Simulation summary

formula; system; theory; remark; electron affinity (from the bulk band edge, face with the higher vacuum level) [eV]; electron affinity (from the bulk band edge, face with the lower vacuum level) [eV]
free-standing HfO2 slab (parent phase: tetragonal P42/nmc, orientation: (110), cation layers: 8); indices defined for lattice constants 3.6, 3.6, 5.2 Å, nothing adsorbed; HSE06 on r2SCAN+rVV10 geometries; "not checked against measurements; it may have no barrier to the lower form; only metastable; the k-mesh can miss a band edge"; 2.69; 2.61